We ran r²SCAN on MgRhIrIn (space group F-43m) and found that its interband ε2 (0.5 eV) is 18, its interband ε2 (0.75 eV) is 17, its interband ε2 (1 eV) is 15, its interband ε2 (1.25 eV) is 18, its interband ε2 (1.5 eV) is 20 and its interband ε2 (2 eV) is 16.

When Ba$_2$Ag$_3$InGa$_4$ (space group P-4m2) is calculated with r²SCAN, the interband ε2 (0.5 eV) is 77, the interband ε2 (0.75 eV) is 43, the interband ε2 (1 eV) is 32, the interband ε2 (1.25 eV) is 26, the interband ε2 (1.5 eV) is 20 and the interband ε2 (2 eV) is 14.